DFT results

Compound & Symmetry & Case & Method & Result \\
\hline
La3 Ru1 Te2 & #139 & K substituting for La (K$_\text{La}$) (6-fold site), site fraction 1/15 & WC & density of states within about 0.4 eV of the Fermi level 0.451 states/eV per atom \\
Cd1 Co2 F6 & #162 & (11$\bar{2}$0) surface plane, thickness t = 10.3 Å & HSE & ionization potential 7.84 eV \\
In4 Sb1 Te3 & #139 & (100) surface plane, thickness t = 12.3 Å & SOGGA & density of states within about 0.2 eV of the Fermi level 0.370 states/eV per atom \\
In4 O12 Sn3 & #1 & Mg substituting for In (Mg$_\text{In}$) (site 3 of 4), site fraction 1/8 & r²SCAN & substitution energy 0.03 eV \\